- (10-10)-oriented α-quartz-type beryllium fluoride surface: DFT-r2SCAN surface energy 0.92 J/m2
- (001)-oriented AlV2 surface in I4/mmm: DFT-r2SCAN surface energy 2.15 J/m2
- (10-11)-oriented ReScSi surface in P-62m: DFT-r2SCAN surface energy 2.17 J/m2
- (0001)-oriented HfPZr surface in P63mc: DFT-r2SCAN surface energy 1.88 J/m2
- (111)-oriented La3Zn surface in Pm-3m: DFT-r2SCAN surface energy 0.75 J/m2
- (110)-oriented CsCl-type IrY surface: DFT-r2SCAN surface energy 1.54 J/m2
- (111)-oriented L21 Pd2SnY surface: DFT-r2SCAN surface energy 1.25 J/m2
- (100)-oriented cubic rhenium trioxide surface: DFT-PBE surface energy 0.80 J/m2
- (101)-oriented CrSiZr surface in Pnma: DFT-r2SCAN surface energy 2.12 J/m2
- (111)-oriented cubic Laves phase Pd2Sr surface in Fd-3m: DFT-PBE surface energy 0.91 J/m2
- (10-10)-oriented anti-NiAs-type rhodium monoboride surface: DFT-r2SCAN surface energy 2.57 J/m2
- (0001)-oriented Ni2Y surface in P6/mmm: DFT-r2SCAN surface energy 1.74 J/m2
- (111)-oriented C15 Rh2Y surface: DFT-r2SCAN surface energy 1.95 J/m2
- (221)-oriented La3Mg surface in Pm-3m: DFT-r2SCAN surface energy 0.84 J/m2
- (001)-oriented strontium orthotitanate surface in P21/c: DFT-r2SCAN surface energy 0.84 J/m2
- (11-21)-oriented LuMgTl surface in P-62m: DFT-r2SCAN surface energy 1.05 J/m2
- B2 YIn in Pm-3m, (110) surface: DFT-r2SCAN surface energy 0.93 J/m2
- Co2Al3 in P-3m1, (01-11) surface: DFT-r2SCAN surface energy 1.93 J/m2
- (11-1)-oriented CuGe2P3 surface in Cc: DFT-r2SCAN surface energy 0.91 J/m2
- (0001)-oriented hcp hafnium surface in P63/mmc: DFT-PBE surface energy 1.73 J/m2
- ReAl in Pm-3m, (110) surface: DFT-r2SCAN (remark: perhaps lowered by a distortion) surface energy 1.95 J/m2
- (111)-oriented CoPPd surface in P4/nmm, nonmagnetic calculation: DFT-r2SCAN surface energy 1.54 J/m2
- (0001)-oriented Cl2GeY2 surface in R-3m: r²SCAN+rVV10 surface energy 0.10 J/m2
- (211)-oriented AlLaMg surface in Imma: DFT-r2SCAN surface energy 1.02 J/m2
- NbNiB in Cmcm, (111) surface, no spin: DFT-r2SCAN surface energy 2.67 J/m2
- (110)-oriented CdZr3 surface in Pm-3m: DFT-r2SCAN surface energy 1.80 J/m2
- (001)-oriented Cd2TlZr surface in P4/mmm: DFT-r2SCAN surface energy 1.07 J/m2
- (01-11)-oriented Al2Pd2Si surface in P-3m1: DFT-r2SCAN surface energy 1.05 J/m2
- (010)-oriented Ca2O4Ti surface in P21/c: DFT-r2SCAN surface energy 0.91 J/m2
- (10-10)-oriented NiAs-type BiRh surface: DFT-r2SCAN surface energy 0.84 J/m2
- (100)-oriented cubic perovskite lead titanate surface, same orientation, cut at a different position: DFT-r2SCAN surface energy 0.89 J/m2
- (101)-oriented NiSiTh surface in I41md, nonmagnetic calculation: DFT-r2SCAN surface energy 1.75 J/m2